{"formula": "Li3Tl3CrBr8", "sg": "#12", "xc": "r²SCAN+U+rVV10", "formation energy per atom [eV per atom]": -1.22}
{"formula": "YMg5Au6", "sg": "#10", "xc": "r²SCAN", "formation energy per atom [eV per atom]": -0.65}
{"formula": "La2Ni3SnGe4", "sg": "P-4m2", "xc": "r²SCAN", "formation energy per atom [eV per atom]": -0.61}
{"formula": "YPdSn3", "sg": "#107", "xc": "r²SCAN", "formation energy per atom [eV per atom]": -0.40}
{"formula": "NH4CuPO4·H2O", "sg": "#31", "xc": "r²SCAN+U+rVV10", "formation energy per atom [eV per atom]": -1.25}
{"formula": "CuGaZrS3", "sg": "#63", "xc": "r²SCAN", "formation energy per atom [eV per atom]": -1.03}
{"formula": "C20H8O6", "sg": "#109", "xc": "r²SCAN+rVV10", "formation energy per atom [eV per atom]": -0.12}
{"formula": "C12H9Br3N2Zn", "sg": "#2", "xc": "r²SCAN+rVV10", "formation energy per atom [eV per atom]": -0.10}
{"formula": "Mo2Rh", "sg": "I4/mmm", "xc": "r²SCAN", "formation energy per atom [eV per atom]": -0.04}
{"formula": "W3MnB3", "sg": "Cmcm", "xc": "r²SCAN", "formation energy per atom [eV per atom]": -0.38}
{"formula": "C4H14Ga2N2Se5", "sg": "#15", "xc": "r²SCAN+rVV10", "formation energy per atom [eV per atom]": -0.33}
{"formula": "Mg5Au4Ga4", "sg": "#87", "xc": "r²SCAN", "formation energy per atom [eV per atom]": -0.36}
{"formula": "Na3AgCl4", "sg": "#139", "xc": "r²SCAN", "formation energy per atom [eV per atom]": -1.73}
{"formula": "Ra2La4CuPtO10", "sg": "#65", "xc": "r²SCAN+U", "formation energy per atom [eV per atom]": -2.94}
{"formula": "La2Ga2Se", "sg": "R-3m", "xc": "r²SCAN+rVV10", "formation energy per atom [eV per atom]": -1.45}
{"formula": "IrTeSe", "sg": "#156", "xc": "r²SCAN+rVV10", "formation energy per atom [eV per atom]": -0.29}
{"formula": "Tm2YbSe4", "sg": "#62", "xc": "r²SCAN+rVV10", "formation energy per atom [eV per atom]": -2.22}
{"formula": "V5Ge3B", "sg": "#193", "xc": "r²SCAN", "formation energy per atom [eV per atom]": -0.50}
{"formula": "SrAuIn", "sg": "#189", "xc": "r²SCAN", "formation energy per atom [eV per atom]": -0.72}
{"formula": "La3SbPO", "sg": "#11", "xc": "r²SCAN+rVV10", "formation energy per atom [eV per atom]": -2.15}
{"formula": "C11H11I2N5O4", "sg": "#15", "xc": "r²SCAN+rVV10", "formation energy per atom [eV per atom]": -0.23}
{"formula": "Sc4O5", "sg": "I4/m", "xc": "r²SCAN", "formation energy per atom [eV per atom]": -3.48}
{"formula": "Tl2GaPuBr6", "sg": "P21/c", "xc": "r²SCAN+U", "formation energy per atom [eV per atom]": -1.30}
{"formula": "TaV3Ru6", "sg": "P21/m", "xc": "r²SCAN", "formation energy per atom [eV per atom]": -0.29}